hexagonal La₂O₃ (P3̄m1), Mn in an interstitial position by HSE06 hybrid DFT → nearest-neighbour Mn–O distance, charge state -3 2.12 Å, nearest-neighbour Mn–O distance, charge state -5 2.04 Å
cubic Sc₂O₃, Mn at the Sc position, at the 8a Wyckoff position with 6 O nearest neighbours, average distance 2.12 Å by HSE06 hybrid DFT (remark: this charge state isn't settled) → nearest-neighbour Mn–O distance, charge state +4 1.88 Å, Mn off-site displacement, q = +4 0.08 Å, nearest-neighbour Mn–O distance, charge state +1 1.94 Å, Mn off-site displacement, q = +1 0.00 Å, nearest-neighbour Mn–O distance, charge state 0 1.98 Å, Mn off-site displacement, q = 0 0.00 Å
ferroelectric LiNbO₃, Mn at the Li position by DD-RSH-CAM → nearest-neighbour Mn–O distance, charge state +3 1.89 Å, Mn off-site displacement, q = +3 0.27 Å, nearest-neighbour Mn–O distance, charge state +2 1.94 Å, Mn off-site displacement, q = +2 0.17 Å, nearest-neighbour Mn–O distance, charge state +1 2.10 Å, Mn off-site displacement, q = +1 0.05 Å
ordered Hf₀.₅Zr₀.₅O₂ (P1̄), Mn at the Hf position, chemically ordered alloy by DD-RSH-CAM → nearest-neighbour Mn–O distance, charge state -1 1.87 Å, Mn off-site displacement, q = -1 0.27 Å, nearest-neighbour Mn–O distance, charge state -2 2.09 Å, Mn off-site displacement, q = -2 0.08 Å